First-principles data

carbon-depositing step COH* → OH* + C* on the (111) face of platinum | harmonic transition-state theory on RPBE//rev-vdW-DF2 | log10 of the forward rate constant in s⁻¹ (200 °C) -9.8 | log10 of the forward rate constant in s⁻¹ (300 °C) -5.9 | log10 of the forward rate constant in s⁻¹ (400 °C) -3.1 | log10 of the backward rate constant in s⁻¹ (300 °C, per site at unit coverages) 7.9
conversion of the ring species cyclo[CH2CH2CH2CH2CH2CH2]* to cyclo[CH2CH2CH2CH2CH2CH]* with release of H* onto Rh(111) | harmonic transition-state theory on RPBE//rev-vdW-DF2 (remark: the reactant is unbound in this method, so this means little) | log10 of the forward rate constant in s⁻¹ (200 °C) 4.4 | log10 of the forward rate constant in s⁻¹ (300 °C) 5.9 | log10 of the forward rate constant in s⁻¹ (400 °C) 6.9